Calculated properties

| compound | case | method | remark | result |
|---|---|---|---|---|
| reaction Ru(dmbd)(CO)3* + O* → Ru(CO)3* + CH3C(CH2)C(CH2)(CH3)O* on Ru(0001) | dmbd: 2,3-dimethylbutadiene | RPBE//rev-vdW-DF2 | this method puts whole depositions too far uphill; a ligand is bound by another atom than usual | reaction energy E_rxn, non-interacting separate adsorbates 0.66 eV |
| decomposition of chemisorbed OH into hydrogen and oxygen adatoms on Rh(111) pre-covered with 9.9 oxygen atoms per nm² | surface cell area 1.01 nm² | optB88-vdW//rev-vdW-DF2 | not checked against measurements; the layer rearranges into a higher form than its reference, and a lower one may exist; the search may have missed a lower arrangement of the layer; the products may have a lower form, or attract | reaction energy E_rxn, non-interacting separate adsorbates 0.80 eV |
| a-Si3N4 with 4.3 NH2/nm² and 4.3 NH/nm² | etch step (*N)2(*NH)Si(NH2) + HF(g) → (*N)2(*NH)SiF + NH3(g) (HF replacing NH2, with a neighbouring group of the surface as the proton's relay), at the silicon atom originally bound to nitrogen at 1.71, 1.71, 1.81 and 1.85 Å, with the 1.71 Å bond being cleaved, 1.16 nm² slab model | RPBE//r2SCAN+rVV10 | not checked against measurements; its edge-sharing tetrahedra may be unusually reactive; one patch of a glass that a learned potential made; one site of one small amorphous model; other bonds change too; the surface is metastable, as it has a lower form | energy of the separated products relative to the separated reactants -1.08 eV; energy of the adsorbed products relative to the separated reactants -1.05 eV; desorption energy of the gas-phase product -0.03 eV |
| BF2(a) → BF(a) + F(a) on the W(110) facet | - | r2SCAN+rVV10//rev-vdW-DF2 | not checked against measurements | reaction energy E_rxn, non-interacting separate adsorbates -0.65 eV |
| the reaction SiH2OH* → SiHOH* + H* on Si-terminated tetragonal MoSi2(112) | - | r2SCAN+rVV10//rev-vdW-DF2 | not checked against measurements | reaction energy E_rxn, non-interacting separate adsorbates -0.28 eV |
| pristine Mo(110) | reaction OctSH → C8H17S* + H* (by C-H scission; OctSH = 1-octanethiol), 1.54 nm² supercell | r2SCAN+rVV10 | not checked against measurements | ΔE, separated reactants → adsorbed products -2.78 eV |
| otherwise bare Si(001)-(2×1) with one Ge atom immediately beneath the site | reaction SiH3* → SiH2* + H* (decomposition of an adsorbed fragment; the group's H moves to a surface Si atom that is three or more bonds from its site, and its Si atom bonds to a surface Si atom that is bonded to its site) at the two atoms of one dimer (Si-SiH3 and Si-H), 2.36 nm² surface cell | RPBE//r2SCAN+rVV10 | not checked against measurements; a bare dimer is flat rather than buckled in some state; other bonds change too; the product isn't quite the equation's | reaction energy (ΔE_rxn) 1.03 eV |
| amorphous SiO2 film surface with an areal OH density of 4.1/nm² | reaction [C2H2N3]* + MoO2Cl2 → Cl* + [C2H2N3]MoO2Cl at a full inhibitor layer of 1,2,4-triazole (bound by triazole + OH* → C2H2N3* + H2O; 3.4 per nm²), 1.45 nm² supercell | optB88-vdW//r2SCAN+rVV10 | not checked against measurements; one patch of a glass that a learned potential made; the slab has a lower form | ΔE, separated reactants → adsorbed products -0.36 eV; energy of the separated products relative to the separated reactants 0.52 eV |
| amorphous HfO2 film surface with an areal OH density of 6.7/nm² | reaction O-[C4H12NSi]* + Hf(NEtMe)4 → O-Hf(NEtMe)3* + [C4H12NSi]NEtMe (Hf(NEtMe)4 = tetrakis(ethylmethylamido)hafnium) at a full inhibitor layer of bis(dimethylamino)dimethylsilane (bound by SiMe2(NMe2)2 + H* → SiC4H12N* + C2H7N; 1.7 per nm²), 1.19 nm² supercell | rev-vdW-DF2//r2SCAN+rVV10 | not checked against measurements; one patch of a glass that a learned potential made; other bonds change too | ΔE, separated reactants → adsorbed products 0.42 eV; energy of the separated products relative to the separated reactants -0.49 eV |
| the reaction Mo((CH3)3CN)2(N(CH3)2)N* → Mo((CH3)3CN)2N* + N(CH3)2* on Mo/N-terminated β-Mo2N(001) | - | rev-vdW-DF2 | this method puts whole depositions too far uphill; the program warned about an electronic state | reaction energy E_rxn, non-interacting separate adsorbates 0.41 eV |
| hydroxylated monoclinic ZrO2(-111), with 4.5 bridging OH per nm² | reaction [C4H8O]H* + Ru(EtCp)2 → [C4H8O]Ru(EtCp)* + EtCpH (Ru(EtCp)2 = bis(ethylcyclopentadienyl)ruthenium) at a full inhibitor layer of butanal (bound by butanal + H* → C4H9O*; 3.0 per nm²), less one molecule per cell,, 1.33 nm² cell | HSE06-D3(BJ)//r2SCAN+rVV10 | not checked against measurements; the separated products may be too high | energy of the separated products relative to the separated reactants 1.88 eV |
| α-AlF3(01-12), five-coordinated site | ligand transfer F* + SiCl4 → Cl* + SiFCl3, which hands Cl to a top Al atom (originally bonded to 5 F), 1.92 nm² surface cell | ωB97M-V//r2SCAN+rVV10 | not checked against measurements; the ligand ends on another atom | net reaction energy including product desorption, relative to the separated reactants -0.21 eV; E_des of the gaseous product 0.43 eV |
| *Co(CH2CHCH2)(CO)3 + *H → *Co(CO)3 + *CH3CHCH2 on the mixed Co/Si-terminated CoSi(100) surface | - | optB88-vdW//rev-vdW-DF2 | this method puts whole depositions too far uphill | reaction energy E_rxn, non-interacting separate adsorbates -1.80 eV |
| SiCl2F2(ads) → SiClF2(ads) + Cl(ads) on Si-terminated C54-phase TiSi2(111) | - | optB88-vdW//rev-vdW-DF2 | not checked against measurements | reaction energy E_rxn, non-interacting separate adsorbates -0.47 eV |
| decomposition SiICH2CHCH2* → SiCH2CHCH2* + I* over Si-terminated IrSi(011), indexed with b < a < c | - | optB88-vdW//rev-vdW-DF2 | not checked against measurements | reaction energy E_rxn, non-interacting separate adsorbates -0.06 eV |
| amorphous Ta2O5 film surface with an areal OH density of 4.7/nm² | reaction [C5H7O2]* + MoCl5 → Cl* + [C5H7O2]MoCl4* at a full inhibitor layer of acetylacetone (enol) (bound by Hacac + OH* → C5H7O2* + H2O; 3.1 per nm²), less one molecule per cell,, 1.27 nm² supercell | r2SCAN+rVV10 | not checked against measurements; in the adsorbed product the ligand only bridges to the surface; one patch of a glass that a learned potential made; the slab has a lower form | ΔE, separated reactants → adsorbed products -0.92 eV |
| bond-breaking step that turns adsorbed SiHF3 into adsorbed SiF3 plus hydrogen adatom on Ni/Si-terminated NiSi(111) | - | optB88-vdW//rev-vdW-DF2 | not checked against measurements | reaction energy E_rxn, non-interacting separate adsorbates -1.11 eV |
| reaction N2H4* → 2 NH2* on N-terminated ε-TaN(10-11) | - | r2SCAN+rVV10//rev-vdW-DF2 | not checked against measurements | reaction energy E_rxn, non-interacting separate adsorbates -4.01 eV |
| reaction Ir(Me-amd)(CO)* → Ir(CO)* + Me-amd* on Ir(111) | Me-amd: N,N'-dimethylacetamidinate | RPBE//rev-vdW-DF2 | this method puts whole depositions too far uphill | reaction energy E_rxn, non-interacting separate adsorbates -0.14 eV |
| clean Si(001)-2x1 | reaction SiHCl(g) → SiHCl* (addition to dangling bonds; the Si atom bridges the two sites) at the two atoms of one dimer (bare Si and bare Si), 2.36 nm² surface cell | HSE06-D3(BJ)//r2SCAN+rVV10 | not checked against measurements | energy change on going from the separated reactants to the product -3.20 eV |
| reaction Al(C2H5)(Cp)* → Al(Cp)* + C2H5* on Al/Ir-terminated IrAl(110) | - | r2SCAN+rVV10//rev-vdW-DF2 | this method puts whole depositions too far uphill | reaction energy E_rxn, non-interacting separate adsorbates 0.55 eV |
| amorphous Al2O3 with 7.2 OH per nm², carrying the product of Mo(cht)(CO)3 → Mo(cht)(CO)2* + CO | reaction Mo(cht)(CO)2* + H2 → MoH(CO)2(cht·H)*, 1.11 nm² supercell | HSE06-D3(BJ)//r2SCAN+rVV10 | not checked against measurements; one patch of a glass that a learned potential made; the slab has a lower form | ΔE, separated reactants → adsorbed products 0.53 eV |
| elementary step SiHF3* + * → SiHF2* + F* on NiSi2(111) with Si termination | - | r2SCAN+rVV10//rev-vdW-DF2 | not checked against measurements | reaction energy E_rxn, non-interacting separate adsorbates -0.57 eV |
| CH3C(C)CCH2_ads → CH3CC_ads + CH2C_ads step on the Ru/Si-terminated surface of CsCl-type RuSi(110) | - | RPBE//rev-vdW-DF2 | not checked against measurements | reaction energy E_rxn, non-interacting separate adsorbates 0.43 eV |